Calculated properties

PBE predicts that the (010) surface of In3Ac2La7N3 (Cmmm) (alt. termination) has a surface energy σ of 0.9 J m⁻².

PBE gives the (10-12) surface of TaScN2 (P63/mmc) a surface energy σ of 2.3 J m⁻².

r²SCAN gives the (112) surface of ε-HfH2 (I4/mmm) a surface energy σ of 1.7 J m⁻².

PBE gives the (001) surface of Pt2RbGe2 (I4/mmm) (alt. termination) a surface energy σ of 0.4 J m⁻².

r2SCAN+rVV10 gives the (211) surface of CuLi (Pm-3m) a surface energy σ of 0.0 J m⁻².

r2SCAN+rVV10 predicts that the (001) surface of AlZrTe (I4/mmm) has a surface energy σ of 0.6 J m⁻².

r2SCAN+rVV10 gives the (11-26) surface of CoKO2 (R-3m) (spin-restricted) a surface energy σ of 1.5 J m⁻².

r2SCAN+rVV10 predicts that the (001) surface of CsAg3Te2 (C2/m) has a surface energy σ of 0.3 J m⁻².

r²SCAN gives the (10-10) surface of TaAlN2 (P63/mmc) a surface energy σ of 2.5 J m⁻².

r²SCAN gives the (111) surface of alpha-AuTi a surface energy σ of 1.7 J m⁻².

r2SCAN+rVV10 gives the (0001) surface of Hf2Li (P-3m1) a surface energy σ of 0.5 J m⁻².

r2SCAN+rVV10 gives the (001) surface of CsNO2 (P21/c) a surface energy σ of 0.2 J m⁻².